{"compound": "LiH2N", "space_group": "Fddd", "method": "MACE-MPA-0+D3(BJ) (machine-learned potential)", "energy relative to the I-4 phase [meV per atom]": 7.78}
{"compound": "defect stannite zinc thiogallate", "method": "rev-vdW-DF2", "energy relative to the I-4 phase [meV per atom]": 6.27}